Compound & Space group & System & Functional & Result \\
\hline
Pb2SeTe & Pmn21 & (100) surface, 6.8 Å film & hybrid DFT (HSE06) & ionization potential 4.87 eV \\
Cu5GaAl2 & I4/mmm & - & PET-OMAD-S (machine-learned potential) & formation enthalpy -0.16 eV atom⁻¹ \\
Y6Si2SbTe3 & P-1 & - & BEEF-vdW & electronic density of states near the Fermi level (within about 0.4 eV) 0.255 states/eV per atom \\
Pt3Te2Se & R32 & - & DFT (r2SCAN) & formation enthalpy -0.15 eV atom⁻¹ \\